Simulation summary

| compound | space group | system | expt. | functional | remark | result |
|---|---|---|---|---|---|---|
| NbAu2 | P6/mmm | Sb substituting for Nb, 11.1% Sb | - | DFT (r2SCAN) | - | a 4.691 Å; cell length c 2.757 Å; avg. dopant–NN distance (14 neighbors) 3.032 Å; relative change in mean atomic volume 1.679 % |
| Cr5Al8 | R3m | - | formation enthalpy -197 kJ/mol (γ2) | PET-OMat-S (machine-learned potential) | - | enthalpy of formation -0.03 eV per atom |
| V3TeSe | Cmcm, #63 | - | - | rev-vdW-DF2 | doubtful: it relaxed to a cell whose proportions differ from the given one's by over 8% | computed energy band gap 0.00 eV |
| WMoRuIr | Pmmm, #47 | - | - | SG4 | - | electronic DOS in a window of about ±0.4 eV centered on the Fermi energy 0.786 states/eV per atom |
| Te (010) | P212121, #19 | film 17.0 angstroms in thickness | - | WC | doubtful: it includes the strain energy of another functional's geometry | surface energy 0.21 J/m^2 |
| Ti2O3 | - | (11-20) film, about 8 Å thick, with S for the outermost O | - | HSEsol | - | computed energy band gap 0.00 eV |
| GaAl4P4As (010) | Cm, #8 | film 5.8 angstroms in thickness | - | r2SCAN+D4 | - | VBM depth below vacuum 5.73 eV |
| LaNi2GeN | C2/c | - | - | HSE12s | - | electronic DOS in a window of about ±0.4 eV centered on the Fermi energy 0.377 states/eV per atom |